| Crystal | Space group | System | Functional | Remark | Net spin moment of the cell [μB] | Largest spin moment on one atom [μB] |
|---|---|---|---|---|---|---|
| scandium zinc bismuth oxide ScZn₂BiO₆ | R3 | substitutional Au on the Zn site (site 2 of 2), 1 in 8 | DD-PBE0 | - | 1 | 0.480 |
| MnCO3 | P2/c | Sn substituting for C, 1 in 6 | LDA | not the ground state | 30 | 4.809 |
| Ba2WO5 | Pnma | Co substituting for W, 1 in 4 | PBEsol+U | - | 3 | 1.720 |
| EuFe4P12 | Im-3 | neutral P-on-Fe antisite, 34-atom cell | HISS | - | 13.25 | 6.890 |